Computed values

monoclinic HfO2, N–N defect pair (N(O)–N(O)), at O sites with 4 Hf neighbors (average 2.20 Å) and 4 Hf neighbors (average 2.20 Å), spin moment 0 μB in the 0 charge state and 1 μB in the -1 charge state, with the 0 charge state in a metastable structure
functional: HSE06 + one-dimensional multiphonon theory
remark: one charge is never the lowest (negative U); a lower electronic state was found; the carrier changes its orbital on the way; from an extrapolated curve; other routes probably dominate; such values missed their lab check badly, and real capture can be far faster
direct multiphonon capture cross-section at 300 K (electron capture at charge 0): 4.1e-19 cm²
direct multiphonon capture cross-section at 150 K (electron capture at charge 0): 6e-19 cm²
direct multiphonon capture cross-section at 450 K (electron capture at charge 0): 3.1e-19 cm²
direct multiphonon capture coefficient at 300 K (electron capture at charge 0): 3.8e-12 cm³/s
activation energy of the capture cross-section near 300 K (electron capture at charge 0): -0.02 eV

HfZrO4 (Pc), F–H defect pair (F(O)–H(i)), O site, 1 Hf + 2 Zr neighbours at a mean 2.11 Å, net moment 1 μB at charge +1 and 0 μB at charge 0, metastable form at charge 0
functional: HISS + one-dimensional multiphonon theory with HSE06 coupling
remark: one charge is never the lowest (negative U); from an extrapolated curve; other routes probably dominate; such values missed their lab check badly, and real capture can be far faster
direct multiphonon capture cross-section at 300 K (electron capture at charge +1): 2.7e-16 cm²

4H-SiC, P–C defect pair (P(C)–C(i)), h configuration on the C sublattice, M(q = +3) = 0 μ_B, M(q = +2) = 1 μ_B, with the q = +2 state metastable
functional: HSE06 + one-dimensional multiphonon theory
remark: it has rearranged away from the named sites; the pair isn't bound at some charges; the repulsion is overstated; depends on where the coupling is taken; such values missed their lab check badly, and real capture can be far faster
direct multiphonon capture cross-section at 300 K (hole capture at charge +2): 1.4e-22 cm²
direct multiphonon capture cross-section at 150 K (hole capture at charge +2): 2.8e-24 cm²
direct multiphonon capture cross-section at 450 K (hole capture at charge +2): 1.4e-21 cm²
direct multiphonon capture coefficient at 300 K (hole capture at charge +2): 1.3e-15 cm³/s
activation energy of the capture cross-section near 300 K (hole capture at charge +2): 0.15 eV

alpha-quartz SiO2 (P3221), P on Si's site next to interstitial O, net spin 1 μB at charge 0 and 0 μB at charge -1, in a metastable form at charge -1
functional: HSE06 + one-dimensional multiphonon theory
remark: other routes probably dominate; depends on where the coupling is taken; such values missed their lab check badly, and real capture can be far faster
direct multiphonon capture cross-section at 300 K (hole capture at charge -1): 2.5e-21 cm²
direct multiphonon capture cross-section at 150 K (hole capture at charge -1): 9.9e-22 cm²
direct multiphonon capture cross-section at 450 K (hole capture at charge -1): 1e-20 cm²
direct multiphonon capture coefficient at 300 K (hole capture at charge -1): 1.4e-14 cm³/s
activation energy of the capture cross-section near 300 K (hole capture at charge -1): 0.07 eV

GaN, Mn–vacancy defect pair (Mn(Ga)–V(N)), N↑ − N↓ equivalent to 5 μB at q = 0 and 4 μB at q = -1
functional: HISS + one-dimensional multiphonon theory with HSE06 coupling
remark: other routes probably dominate; such values missed their lab check badly, and real capture can be far faster
direct multiphonon capture cross-section at 300 K (electron capture at charge 0): 2.5e-17 cm²

GaAs, Ti interstitial defect, N↑ − N↓ equivalent to 2 μB at q = +2 and 3 μB at q = +1
functional: DD-r2SCAN + one-dimensional multiphonon theory with HSE06 coupling
remark: from an extrapolated curve; other routes probably dominate; depends on where the coupling is taken; such values missed their lab check badly, and real capture can be far faster
direct multiphonon capture cross-section at 300 K (hole capture at charge +1): 7.6e-22 cm²

tetragonal GeO2, substitutional Ag on the Ge site, net spin moment: 0 μB for charge +1, 1 μB for charge 0, metastable defect configuration for charge +1
functional: r2SCAN + one-dimensional multiphonon theory with HSE06 coupling
remark: other routes probably dominate; such values missed their lab check badly, and real capture can be far faster
direct multiphonon capture cross-section at 300 K (hole capture at charge 0): 1.5e-23 cm²

diamond cubic Si (Fd-3m), As on Si's site next to interstitial Si, net spin 0 μB at charge +1 and 1 μB at charge 0
functional: HISS + one-dimensional multiphonon theory with HSE06 coupling
remark: it has rearranged away from the named sites; one vibration describes it poorly; such values missed their lab check badly, and real capture can be far faster
direct multiphonon capture cross-section at 300 K (hole capture at charge 0): 1.5e-17 cm²